## Zn2Ga2O5 [R3m], +1.5% biaxial strain in the (10-10) plane
DFT-HSE06 results
unit-cell edge length a: 3.155 angstrom
unit-cell edge length c: 34.17 angstrom
density ρ: 5.832 g/cm3
avg. NN distance r_NN: 1.951 angstrom
shortest O–neighbor distance in the first coordination shell: 1.834 angstrom
largest O–ligand distance in the first coordination shell: 2.098 angstrom

## monoclinic ordered Zr₀.₅Ti₀.₅O₂ [No. 5], (001) in-plane biaxial strain of -3%
PET-MAD-S 1.6 (machine-learned potential) results
E_strained − E_unstrained: 14.90 meV/atom
average in-plane normal stress (+ tensile, − compressive): -5.397 GPa

## orthorhombic Al₂As₃BiGa₂ [No. 42]
DFT (LDA) results
calculated direct band gap: 0.334 eV

## monoclinic Cd₂GeO₄ [No. 12]
DFT-r2SCAN results
electron effective mass: 0.18 m0
measured: Cd2GeO4 (amorphous): electron mass 0.33 m_e

## orthorhombic HgMg₂Se₄Zn [No. 25]
mBEEF results
cell volume per atom: 26.1 Å³/atom

## hexagonal CCoN₂ [No. 194]
r2SCAN+rVV10 results
density of states within about 0.2 eV of the Fermi energy: 0.329 states/eV per atom

## tetragonal AlNaS₂ [No. 122]
DFT (LDA) results
cell volume per atom: 21.3 Å³/atom

## rhombohedral ordered CdS₀.₅Se₀.₅ [No. 160], (0001) in-plane biaxial strain of +1.5%
MS1 results
E_strained − E_unstrained: 2.917 meV/atom
average in-plane normal stress (+ tensile, − compressive): 1.314 GPa